Calculated properties

Calculations on the manganese platinum telluride MnPtTe$_{2}$ (P$\bar{3}$m1) (+1.5% strain along [11$\bar{2}$0], no Poisson relaxation) with DFT-PBE yield a density of states within about 0.4 eV of the Fermi energy of 0.653 states/eV per atom, a largest single-site spin moment (m$_{max}$) of 3.647 μ_B, an E$_{strained}$ − E$_{unstrained}$ of 1.401 meV per atom and a uniaxial tensile stress (negative in compression) of 1.338 GPa. Calculations on the magnesium mercury oxide Mg$_{5}$HgO$_{6}$ (Cmmm) with BLYP yield a density of states within about 0.4 eV of the Fermi energy of 0.016 states/eV per atom. With DFT-PBE, we obtain for the copper aluminum chromium sulfide CuAlCr$_{4}$S$_{8}$ (F$\bar{4}$3m) (+1% (111) biaxial strain) (remark: doubtful) a density of states within about 0.4 eV of the Fermi energy of 0.080 states/eV per atom and a spin polarisation near the Fermi level of 33.82 %. With DFT-PBEsol, we obtain for Ni2GeSi (Pmm2) (+3% uniaxial strain along [100], other dimensions held) a density of states within about 0.4 eV of the Fermi energy of 0.302 states/eV per atom, an E$_{strained}$ − E$_{unstrained}$ of 5.826 meV per atom and a uniaxial tensile stress (negative in compression) of 5.008 GPa.